First-principles data

Calculations on anti-Ruddlesden–Popper Ba4As2O (space group I4/mmm, tetragonal) with r2SCAN+rVV10 yield a bulk modulus B0 of 44 GPa.
Calculations on GaHg2CuSe4 (space group I-42m, tetragonal) with r2SCAN+rVV10 yield a bulk modulus B0 of 61 GPa.
With r²SCAN, we obtain for Zr3TiGe4O12 (space group Pm) a bulk modulus B0 of 116 GPa.
Calculations on PtRh4Ca2B4 (space group Fmmm, orthorhombic) with r²SCAN yield a bulk modulus B0 of 177 GPa.
Calculations on NiAsO3 (space group P1, triclinic) with r2SCAN+U yield a bulk modulus B0 of 99 GPa.
Calculations on NbTaS4 (space group Pmmn, orthorhombic) with r2SCAN+D4 yield a bulk modulus B0 of 48 GPa.
With r2SCAN+rVV10, we obtain for Y3SCl3 (space group R-3, rhombohedral) a bulk modulus B0 of 33 GPa.
Calculations on Mo4W2Ta3 (space group P-3m1, trigonal) with r2SCAN+rVV10 yield a bulk modulus B0 of 268 GPa.
Calculations on TiNbC2 (space group R-3m) with r²SCAN yield a bulk modulus B0 of 287 GPa.
Calculations on CaZrV2O8 (space group I-4m2) with r²SCAN yield a bulk modulus B0 of 147 GPa.
With r2SCAN+rVV10, we obtain for C16 NiZr2 a bulk modulus B0 of 126 GPa. In the lab, NiZr2 (I4/mcm) shows a bulk modulus of 119 GPa (CuAl2 (C16) type, extrapolated to 0 K).
Calculations on Ba3Ti3O8 (space group Cmcm) with r²SCAN yield a bulk modulus B0 of 120 GPa.